{"formula": "PtTe", "sg": "R-3m", "xc": "r2SCAN", "current spin polarization P (majority minus minority) [%]": 0.0, "mean in-plane plasma energy ħω_p [eV]": 5.32}
{"formula": "C15 YIr2", "sg": "Fd-3m", "xc": "r2SCAN", "current spin polarization P (majority minus minority) [%]": 0.0, "ħω_p (minimum over directions) [eV]": 2.44, "ħω_p (largest principal component) [eV]": 2.44, "ρ0λ [10⁻¹⁶ Ω m²]": 26.2, "ρ × λ (best axis) [10⁻¹⁶ Ω m²]": 26.2, "ρ0λ along the worst transport axis [10⁻¹⁶ Ω m²]": 26.2}